Simulation summary

| crystal | symmetry | functional | absorption cross section per unit volume of a small sphere in water from 400 to 700 nm [μm²/μm³] | absorption cross section per unit volume of a small sphere in water from 700 to 1350 nm [μm²/μm³] |
|---|---|---|---|---|
| Sc5Ge3 | P63/mcm | r2SCAN | 15 | 4.2 |
| IrPdAs | P4/nmm | r2SCAN | 14 | 2.7 |
| BaAgAl<sub>6</sub> | P4/mmm | r2SCAN | 9.6 | 5.7 |
| TaVCr<sub>4</sub> | F-43m | r2SCAN | 7.6 | 2.4 |